Calculated properties

Q: What does DFT (LDA) give for NbW2MoS8 [P-6m2] (remark: doubtful: it includes the strain energy of another functional's geometry)?
A: The E_form is -1.1 eV/atom.

Task: estimate the DFT-PBE result for rock-salt HfN [Fm3̄m].
Answer: E_form -1.7 eV/atom
Experiment gives HfN (Fm-3m) a formation enthalpy of -88.2 kcal/mol (B1, 298 K).